Calculated properties

## pristine ruthenium (0001) substrate, adsorbed product of the step Ni(CO)4 → Ni(CO)3* + CO*, coverage 0.99 per nm²
r²SCAN on r²SCAN+rVV10 geometries results
remark: the product may have lower forms
post-adsorption work function φ: 5.61 eV